formula & space group & system & functional & remark & result \\
\hline
CuAl2-type FeGe$_2$ & - & (110) biaxial strain, ε = +2.4% & SevenNet-0 (machine-learned potential) & without LO-TO splitting & top optical phonon 167 cm⁻¹ \\
Nb$_5$Si & Cmmm & - & GGA-PBEsol & - & density of states within about 0.2 eV of the Fermi level 0.864 states/eV per atom; Drude plasma energy (mean over directions) 3.939 eV; resistivity times mean free path, ρλ (mean over directions) 11.86 10⁻¹⁶ Ω m² \\
SrLaPd$_2$Sb$_2$ & P$\bar{3}$m1 & - & r²SCAN & - & calculated band gap 0.0 eV \\
VSe2 & P63/mmc & on the lattice of VS2 & HSE06+D3(BJ) & - & density of states within about 0.2 eV of the Fermi level 0.102 states/eV per atom; spin polarisation near the Fermi level -16.62 %; largest spin moment on one atom 1.000 μB \\